{"compound": "tetragonal SrTiO3(001) with TiO2 termination, initially bare, after uptake of 2.5 HF/nm²", "system": "cell area 1.21 nm²", "method": "r2SCAN+rVV10", "remark": "a rebuilt layer, which a real surface needn't reach; from a provisional projection", "mean F-Sr ICOHP for added F bonded to 2 Sr and 2 Ti [eV]": -0.65, "mean ICOBI bond order per F–Sr bond for added F bonded to 2 Sr and 2 Ti": 0.06, "⟨ICOHP⟩_F–Ti for added F bonded to 2 Sr and 2 Ti [eV]": -2.08, "⟨ICOBI⟩_F–Ti bond order for added F with 2 Sr and 2 Ti neighbours": 0.23}
{"compound": "near-interface Si dangling bond with three C back-bonds at Al2O3/4H-SiC(0001)", "system": "0.9 Å into the 4H-SiC from interface 1, the Si face, (0001), of 4H-SiC against Al2O3, total charge 0, reaction: Si-H → bare Si + H on a nearby anion", "method": "r2SCAN + harmonic transition-state theory", "remark": "one path at one site in one model; only H's modes are counted; no tunnelling; the same calculation in HSE06 missed its lab check", "kH/kD for the forward reaction at 125 °C": 2.3, "kH/kD for the forward reaction at 400 °C": 1.8}
{"compound": "polar orthorhombic ZrO2 (space group 29) with cation-site Ga at 6.25% and compensating O vacancies on 1.56% of the O sublattice", "system": "(001)-oriented film at -2% biaxial strain, single Zr30Ga2O63 special quasirandom structure", "method": "r2SCAN+rVV10", "mean bond length of gallium atoms [angstrom]": 1.964}
{"compound": "gas-phase dissociative ionization e⁻ + Cu(OH)(iPr-amd) → Cu(iPr-amd) + OH⁺ + 2 e⁻", "system": "iPr-amd: N,N'-diisopropylacetamidinato", "method": "ωB97M-V//ωB97X-D3(BJ)", "remark": "not checked against measurements; the double hybrid and the other functionals disagree", "thermochemical threshold Eth(0 K) [eV]": 16.14}
{"compound": "clean RuAl(110) surface", "system": "ordered monolayer of the thiol C4H10S (R-SH → RS* + ½ H2, R = butyl), Γ = 3.19 molecules nm⁻², 2/cell", "method": "optB88-vdW on rev-vdW-DF2 geometries", "remark": "not checked against measurements; r2SCAN+rVV10's magnetism here may be an artefact; noisy by about 0.05 eV", "substrate workfunction (WF) before SAM deposition [eV]": 4.92}
{"compound": "otherwise clean pseudomorphic Si0.5Ge0.5(001)-2×1 on Si (−2.0% in-plane strain)", "system": "reaction BCl2* → BCl* + Cl* (decomposition of an adsorbed fragment; the group's Cl moves to a surface Si atom that is two bonds from its site, and its B atom bonds to a surface Ge atom that is two bonds from its site) at the two atoms of one dimer (Si-BCl2 and Si-Cl), surface supercell of 2.36 nm²", "method": "RPBE//r2SCAN+rVV10", "remark": "r2SCAN+rVV10 missed its lab check on barriers; a state with two lone dangling bonds may have a lower, spin-polarized form; may be too high, as neighbouring dimers tilt alike at a saddle; one random arrangement of the alloy; the saddle covers only part of the step", "activation energy barrier (Ea) [eV]": 0.71, "barrier for the reverse reaction [eV]": 0.11}
{"compound": "antipolar o-HfO2 (Pbca) with 9.38% of cation sites occupied by Sc and 9.38% by P", "system": "fully relaxed Hf26Sc3P3O64 supercell, one special quasi-random structure", "method": "r2SCAN+rVV10", "volume/cation [Å3]": 33.17}
{"compound": "gallium arsenide GaAs", "space_group": "F-43m, no. 216", "system": "Sn on Ga's site at the As core of the perfect 60° dislocation, Burgers vector 1/2⟨110⟩, line along ⟨110⟩, glide plane (111), core structure: glide set, with a 5/7 ring and a single period, one defect per 16.0 Å of line", "method": "HSE06 on r2SCAN geometries", "remark": "the same calculation in r2SCAN missed its lab check in Si; includes the potential of a charged line, which depends on the cell", "defect–dislocation binding energy for q = +1, positive for attraction [eV]": 0.25}
{"compound": "reaction Co(CH3C(O)CHC(CH2)O)(acac)* → Co(acac)* + CH3C(O)CHC(CH2)O* on Si-terminated CoSi2(111)", "system": "acac: acetylacetonate", "method": "optB88-vdW//rev-vdW-DF2", "remark": "the same calculation in rev-vdW-DF2 missed its lab check; the saddle has no imaginary mode on a rigid slab; the barrier may be too low, as DFT didn't follow the whole path", "intrinsic activation energy of the surface step, from the adsorbed reactant [eV]": 0.00}
{"compound": "amorphous InGaZnO4 surface model (OH coverage = 6.9 nm⁻²)", "system": "band of the bend of OH bonded to Ga and In (mixed with the Hf-O stretch of OH bonded to Hf and In; the lower in wavenumber of 2 such; one mode per cell) at the reacting site before the step O-H* + O-HfCl3* → (O)2HfCl2* + HCl (earlier: HfCl4 binds at O-H and loses Cl as HCl), simulation cell of 1.2 nm²", "method": "rev-vdW-DF2", "remark": "not checked against measurements; one small patch, and a learned potential made the glass", "out-of-plane IR intensity per cell [km/mol]": 1.1}
{"compound": "θ-Al2O3", "space_group": "C2/m, no. 12", "system": "aluminum-site vacancy (V_Al), Al site type: 4 × O at mean 1.77 Å, spin polarization 3 μB at q = +2 and 2 μB at q = +1", "method": "DD-r2SCAN + one-dimensional multiphonon theory with HSE06 coupling", "remark": "the same atoms are lower as another defect; the spin is unsure; the repulsion is overstated; such values missed their lab check badly, and real capture can be far faster", "direct multiphonon hole capture cross-section at 300 K, charge state +1 [cm²]": 8.1e-21}
{"compound": "a free-standing (001) film of 6 cation layers cut from polar orthorhombic (Pca21) Hf0.5Zr0.5O2", "system": "polar axis c, Hf and Zr in alternate planes, 1×2 cell, with 2 × (OH⁻ added on the positive face and H⁺ added on the negative face), doped with 1 Y for Hf and 1 interstitial H per 53 Å² cell, dopants in the outermost cation layer at the polarization's positive face", "method": "r2SCAN+rVV10", "remark": "not checked against measurements; includes a lasting rearrangement of the host", "mean Y ECoN": 4.8, "⟨d_bond⟩ of Y [angstrom]": 2.239, "average atoms-in-molecules (AIM) charge on yttrium [e]": 2.25, "d_min(Y–H) [angstrom]": 4.73, "mean bond-vector change far from the dopant atoms [angstrom]": 0.01}